Calculations on Ga2B2N3P in P3m1 (on the lattice of Al2B2N3P) with MS2 yield a mean density of states in a window of roughly ±0.2 eV centred on EF of 0.207 states/eV per atom. Calculations on ThPd in Pnma, orthorhombic (under biaxial strain of +1.5% in the (001) plane, other dimensions fixed) with GGA-PBEsol yield a mean density of states in a window of roughly ±0.2 eV centred on EF of 0.879 states/eV per atom, a ΔE vs. the undeformed cell of 7.347 meV per atom and an average in-plane stress (tensile positive) of 3.206 GPa. Calculations on rock-salt indium antimonide in Fm-3m, cubic with GGA-PBE yield a mean density of states in a window of roughly ±0.2 eV centred on EF of 0.625 states/eV per atom and an avg. Fermi velocity vF of 10.04 10⁵ m/s. Calculations on RuPt in R-3m, rhombohedral (biaxial ε∥ = -0.5%, (0001) plane) with GGA-PBEsol yield a mean density of states in a window of roughly ±0.2 eV centred on EF of 1.393 states/eV per atom, an avg. Fermi velocity vF of 4.371 10⁵ m/s, a ΔE vs. the undeformed cell of 1.626 meV per atom and an average in-plane stress (tensile positive) of -3.295 GPa. Calculations on WHfTe4 in P-6m2 with rev-vdW-DF2 yield a mean density of states in a window of roughly ±0.2 eV centred on EF of 0.301 states/eV per atom. Calculations on 1T-NbSe2 in P-3m1 with r²SCAN+rVV10 yield a mean density of states in a window of roughly ±0.2 eV centred on EF of 0.597 states/eV per atom and an avg. Fermi velocity vF of 4.556 10⁵ m/s. With GGA-PBE, we obtain for CoMnO2 in R-3m, rhombohedral a mean density of states in a window of roughly ±0.2 eV centred on EF of 0.923 states/eV per atom, an avg. Fermi velocity vF of 0.928 10⁵ m/s, a spin polarisation in the vicinity of the Fermi level of 100 % and a largest local spin magnetic moment μ_spin of 4.156 μB. With GGA-PBE, we obtain for EuCaMn4P4 in P2/m, monoclinic (under biaxial strain of +1.6% in the (001) plane, other dimensions fixed) (remark: doubtful) a mean density of states in a window of roughly ±0.2 eV centred on EF of 0.736 states/eV per atom and a spin polarisation in the vicinity of the Fermi level of 19.46 %. With r²SCAN, we obtain for TiIr2NiSi4 in Pm, monoclinic a mean density of states in a window of roughly ±0.2 eV centred on EF of 0.506 states/eV per atom. With r²SCAN+D3(BJ), we obtain for Ba4BiSb in I4mm, tetragonal a mean density of states in a window of roughly ±0.2 eV centred on EF of 0.486 states/eV per atom. Calculations on NaNiS2 in C2/c (on the lattice of NaNiSe2) with GGA-PBE yield a mean density of states in a window of roughly ±0.2 eV centred on EF of 0.689 states/eV per atom. With rev-vdW-DF2, we obtain for PbCdSe2 in P-6m2, hexagonal (remark: doubtful) a mean density of states in a window of roughly ±0.2 eV centred on EF of 0.319 states/eV per atom.